Calculated properties

DFT-r2SCAN predicts that Pt2Si3 [P6_3/mmc] (+3% biaxial strain in the (10-10) plane, other dimensions held) has a mean distance to the nearest neighbour of 2.502 Å, a shortest distance from Pt to its first shell of neighbours of 2.456 Å and a longest distance from Pt to its first shell of neighbours of 2.809 Å.

DFT-HSE06 gives In4SnS4 [Pa-3] (on the lattice of In4SnSe4) a mean distance to the nearest neighbour of 2.562 Å and a mean distance from the S site to its 3 nearest neighbours of 2.545 Å.